Simulation summary

mitrofanovite Pt3Te4 in R-3m
functional: HSE12s
mean density of states in a window of roughly ±0.2 eV centred on EF: 0.265 states/eV per atom

C3H3IO2 in Cmce, at 1.5 GPa
functional: PBEsol0
theoretical lowest direct bandgap: 4.104 eV

Al2Fe8Si in C2/m, ferromagnetic
functional: GGA-PBEsol
mean density of states in a window of roughly ±0.4 eV centred on EF: 1.011 states/eV per atom
spin polarisation in the vicinity of the Fermi level: 31.72 %
maximum site-projected spin moment: 2.014 μ_B

Ag2GeS2Se2Sr in P1, P1 ordering, 56% unlike pairs
functional: PET-OMAD-S (machine-learned potential)
enthalpy of formation: -0.71 eV/atom

Al3Co4W in I4/mmm
functional: SevenNet-l3i5 (machine-learned potential)
softest optical mode frequency at q = 0 (negative if unstable): 69.80 cm^-1

CV2Zr in Cmcm
functional: GGA-PBEsol
mean density of states in a window of roughly ±0.2 eV centred on EF: 0.741 states/eV per atom

Nb7Si in I4/mmm
functional: MACE-MPA-0 (machine-learned potential)
softest optical mode frequency at q = 0 (negative if unstable): 80.44 cm^-1

Ba3O9Y4 in R3, under biaxial strain of +1% in the (10-10) plane
functional: PET-OMAD-S (machine-learned potential)
atomic volume: 16.9 Å3/atom

Au3V in Pm-3m
functional: vdW-DF-C09
magnetization M: 0.85 μB per atom

Cs2H6Si in Fm-3m
functional: r²SCAN
atomic volume: 17.2 Å3/atom

alpha-CF4 in C2/c, 1 GPa
functional: DD-r2SCANH
theoretical energy gap: 17.26 eV

MoSe4Sn in C2/m
functional: TASK
R(589 nm): 26.00 %
index of refraction at 589 nm: 2.040
extinction coefficient k at 589 nm: 1.336
index of refraction at 193 nm: 2.125
extinction coefficient k at 193 nm: 1.938

Co2Cr2O8Zn in P2_1
functional: PBE+U
atomic volume: 11.3 Å3/atom

InN4ScY2 in Pmm2
functional: r²SCAN
theoretical lowest direct bandgap: 1.218 eV

AuTaCl6 in R-3
functional: SevenNet-0 (machine-learned potential)
C11: -4.07 GPa
C12: 29.14 GPa
C13: 9.41 GPa
C33: 24.89 GPa
C44: -39.83 GPa

Sr2OsBiO6 in R-3
functional: PBEsol+SOC
mean density of states in a window of roughly ±0.2 eV centred on EF: 0.229 states/eV per atom
maximum site-projected spin moment: 1.640 μ_B
maximum absolute local orbital moment: 0.136 μ_B

Al4Co2Cu in R-3m
functional: HLE17
mean density of states in a window of roughly ±0.2 eV centred on EF: 0.363 states/eV per atom

F5K2Mn in P4/mmm
functional: GGA-PBEsol
remark: not the ground state
magnetization M: 0.50 μB per atom

ScTaP2 in P4/mmm
functional: r²SCAN
enthalpy of formation: -1.09 eV/atom

cubic BaO3Zr in Pm-3m, under biaxial strain of -2% in the (110) plane
functional: GLLB-SC
me*: 0.56 m0

CoFe3Ni4Pt4 in Pmm2, applied [001]–[100] shear of +5.4%
functional: GGA-PBEsol
magnetization M: 1.21 μB per atom

AlCo4Cu3 in Cm
functional: GGA-PBEsol
magnetization M: 0.64 μB per atom

Ba2GaNbO6 in P4/mmm, uniaxially strained by -1.6% along [100]
functional: GW (G0W0@PBEsol)
theoretical energy gap: 2.36 eV

Pt2S8VZr in P3m1, 1 GPa
functional: rev-vdW-DF2
magnetization M: 0.09 μB per atom